Simulation summary

monoclinic HfO₂, defect pair of tungsten at the hafnium position and sulfur at the oxygen position (W_Hf–S_O), global-minimum configuration found for each charge state by DD-r2SCAN (remark: the supercell may bias an open shell's anisotropy; not checked against measurements) => minimum principal component of the elastic dipole tensor for q = 0 (positive = expansive) -7.1 eV, intermediate eigenvalue of the elastic dipole tensor in charge state 0 (positive for lattice expansion) 3.6 eV, largest eigenvalue of the defect force-dipole tensor at charge 0 (positive when the defect expands the lattice) 18.6 eV
wurtzite AlN (P6₃mc), vanadium at the aluminum position, global-minimum configuration found for each charge state by DD-r2SCAN (remark: not checked against measurements) => minimum principal component of the elastic dipole tensor for q = 0 (positive = expansive) 3.1 eV, intermediate eigenvalue of the elastic dipole tensor in charge state 0 (positive for lattice expansion) 6.3 eV, largest eigenvalue of the defect force-dipole tensor at charge 0 (positive when the defect expands the lattice) 6.3 eV
alpha-quartz SiO₂ (P3₂21), defect pair of zirconium at the silicon position and sulfur at the oxygen position (Zr_Si–S_O), global-minimum configuration found for each charge state by DD-r2SCAN (remark: the supercell may bias an open shell's anisotropy; not checked against measurements) => P_min (q = +1, E_F at VBM), lowest principal value of the elastic dipole tensor P_ij (P > 0 for expansion) -1.2 eV, elastic dipole P_mid (intermediate eigenvalue, positive for outward expansion of the crystal), charge +1, E_F = VBM 5.0 eV, maximum principal elastic dipole, charge +1, E_F − E_VBM = 0 (positive for expansion) 14.8 eV
wurtzite GaN (P6₃mc), defect pair of magnesium at the gallium position and lithium at the gallium position (Mg_Ga–Li_Ga), global-minimum configuration found for each charge state by HSE06 (remark: the pair may not be bound; not checked against measurements) => P_min (q = -2, E_F at VBM), lowest principal value of the elastic dipole tensor P_ij (P > 0 for expansion) 5.5 eV, elastic dipole P_mid (intermediate eigenvalue, positive for outward expansion of the crystal), charge -2, E_F = VBM 7.4 eV, maximum principal elastic dipole, charge -2, E_F − E_VBM = 0 (positive for expansion) 8.1 eV
sapphire (Al₂O₃), defect pair of yttrium at the aluminum position and calcium at the aluminum position (Y_Al–Ca_Al), global-minimum configuration found for each charge state by HSE06 (remark: the supercell may bias an open shell's anisotropy; not checked against measurements) => minimum principal component of the elastic dipole tensor for q = 0 (positive = expansive) 27.4 eV, intermediate eigenvalue of the elastic dipole tensor in charge state 0 (positive for lattice expansion) 42.4 eV, largest eigenvalue of the defect force-dipole tensor at charge 0 (positive when the defect expands the lattice) 48.6 eV
c-Si, defect pair of a zinc substitutional and a tin substitutional (Zn_Si–Sn_Si), global-minimum configuration found for each charge state by HSE06 (remark: the spin is unsure) => minimum principal component of the elastic dipole tensor for q = 0 (positive = expansive) -2.6 eV, intermediate eigenvalue of the elastic dipole tensor in charge state 0 (positive for lattice expansion) 13.3 eV, largest eigenvalue of the defect force-dipole tensor at charge 0 (positive when the defect expands the lattice) 13.3 eV
diamond (C), defect pair of a nitrogen substitutional and a beryllium substitutional (N_C–Be_C), global-minimum configuration found for each charge state by HSE06 => P_min (q = +1, E_F at VBM), lowest principal value of the elastic dipole tensor P_ij (P > 0 for expansion) 7.5 eV, elastic dipole P_mid (intermediate eigenvalue, positive for outward expansion of the crystal), charge +1, E_F = VBM 7.5 eV, maximum principal elastic dipole, charge +1, E_F − E_VBM = 0 (positive for expansion) 15.9 eV
HfZrO4 (Pc), La on Zr's site next to Sr on Hf's site, an ordered alloy, in its lowest form at each charge by HSE06 (remark: not checked against measurements) => P_min (q = -1, E_F at VBM), lowest principal value of the elastic dipole tensor P_ij (P > 0 for expansion) 27.3 eV, elastic dipole P_mid (intermediate eigenvalue, positive for outward expansion of the crystal), charge -1, E_F = VBM 41.1 eV, maximum principal elastic dipole, charge -1, E_F − E_VBM = 0 (positive for expansion) 49.2 eV
cubic Sc₂O₃ (Ia3̄), defect pair of fluorine at the oxygen position and fluorine at the oxygen position (F_O–F_O), global-minimum configuration found for each charge state by DD-r2SCAN (remark: the supercell may bias an open shell's anisotropy; not checked against measurements) => P_min (q = -1, E_F at VBM), lowest principal value of the elastic dipole tensor P_ij (P > 0 for expansion) 6.6 eV, elastic dipole P_mid (intermediate eigenvalue, positive for outward expansion of the crystal), charge -1, E_F = VBM 7.6 eV, maximum principal elastic dipole, charge -1, E_F − E_VBM = 0 (positive for expansion) 11.9 eV
4H-SiC, defect pair of phosphorus at the silicon position and carbon on the silicon site (P_Si–C_Si), global-minimum configuration found for each charge state by HSE06 (remark: not checked against measurements) => P_min (q = +1, E_F at VBM), lowest principal value of the elastic dipole tensor P_ij (P > 0 for expansion) -20.8 eV, elastic dipole P_mid (intermediate eigenvalue, positive for outward expansion of the crystal), charge +1, E_F = VBM -18.0 eV, maximum principal elastic dipole, charge +1, E_F − E_VBM = 0 (positive for expansion) -16.3 eV
Ge-I, carbon–vacancy pair (Va_Ge–C_Ge), global-minimum configuration found for each charge state by DD-r2SCAN (remark: the spin is unsure) => P_min (q = -1, E_F at VBM), lowest principal value of the elastic dipole tensor P_ij (P > 0 for expansion) -18.8 eV, elastic dipole P_mid (intermediate eigenvalue, positive for outward expansion of the crystal), charge -1, E_F = VBM -18.8 eV, maximum principal elastic dipole, charge -1, E_F − E_VBM = 0 (positive for expansion) -4.7 eV
monoclinic ZrO2 (P21/c), La on Zr's site next to Nb on Zr's site, in its lowest form at each charge by HSE06 (remark: the pair may not be bound; the supercell may bias an open shell's anisotropy; not checked against measurements) => P_min (q = -2, E_F at VBM), lowest principal value of the elastic dipole tensor P_ij (P > 0 for expansion) 12.2 eV, elastic dipole P_mid (intermediate eigenvalue, positive for outward expansion of the crystal), charge -2, E_F = VBM 18.7 eV, maximum principal elastic dipole, charge -2, E_F − E_VBM = 0 (positive for expansion) 26.4 eV
zircon-type HfSiO₄, interstitial germanium (Geᵢ), lowest-energy state along the hop path by HSE06 (remark: depends on the cell's size; a rival form or path lies close; not checked against measurements) => P_min (q = +4, E_F at VBM), lowest principal value of the elastic dipole tensor P_ij (P > 0 for expansion) 20.3 eV, elastic dipole P_mid (intermediate eigenvalue, positive for outward expansion of the crystal), charge +4, E_F = VBM 23.5 eV, maximum principal elastic dipole, charge +4, E_F − E_VBM = 0 (positive for expansion) 29.5 eV
ZB GaAs, defect pair of interstitial lithium and copper at the gallium position (Liᵢ–Cu_Ga), global-minimum configuration found for each charge state by DD-r2SCAN => minimum principal component of the elastic dipole tensor for q = 0 (positive = expansive) -3.6 eV, intermediate eigenvalue of the elastic dipole tensor in charge state 0 (positive for lattice expansion) 2.7 eV, largest eigenvalue of the defect force-dipole tensor at charge 0 (positive when the defect expands the lattice) 2.8 eV
α-quartz GeO₂ (P3₁21), defect pair of a vacant oxygen site and sulfur at the oxygen position (Va_O–S_O), lowest-energy state along the hop path by r2SCAN (remark: a rival form or path lies close; depends on the cell's size; not checked against measurements) => P_min (q = +2, E_F at VBM), lowest principal value of the elastic dipole tensor P_ij (P > 0 for expansion) -8.8 eV, elastic dipole P_mid (intermediate eigenvalue, positive for outward expansion of the crystal), charge +2, E_F = VBM 2.5 eV, maximum principal elastic dipole, charge +2, E_F − E_VBM = 0 (positive for expansion) 8.5 eV